Simulation summary

Task: estimate the r²SCAN+rVV10, from the Fermi surface result for Sr2Pd2In (space group C2/c).
Answer: directionally averaged Drude plasma energy 2.51 eV

Q: What does r²SCAN, from the Fermi surface give for Na5SnTe (space group P63/mmc)?
A: The directionally averaged Drude plasma energy is 2.41 eV.